crystal	space group	functional	result
triclinic TaSnCsS5	P1	r2SCAN, of the electrons alone, at long wavelengths	birefringence 0.571; refractive index 2.378
LuOI	P4/nmm	r2SCAN+rVV10	free path beyond which half of the heat is carried at 300 K by the Boltzmann equation in r2SCAN 7.5 nm; mean lattice thermal conductivity with one isotope of each element at 300 K by the Boltzmann equation in r2SCAN 4.72 W/(m K); share of the heat-carrying phonons' scattering that is by four-phonon collisions at 300 K by the Boltzmann equation in r2SCAN 12 %; lattice thermal conductivity in r2SCAN with dispersion forces at 300 K in the best direction 6.8 W/(m K)